Calculated properties

According to LDA, layered hexagonal (held flat) AlN with Y on 8.33% of the cation sites (clamped to the wurtzite phase's (0001) plane at +3% biaxial strain, one quasi-random Al44Y4N48 cell) (remark: not checked against measurements) has an energy relative to the wurtzite film of 172.4 meV per formula unit. According to LDA, Mg/Hf co-substituted AlN in the layered hexagonal phase, kept flat, with cation-site fractions of 8.33% and 8.33%, respectively (in-plane lattice fixed to that of wurtzite (0001) at 0% biaxial strain, one Al40Mg4Hf4N48 special quasirandom structure) (remark: not checked against measurements) has an energy relative to the wurtzite film of 292.3 meV per formula unit.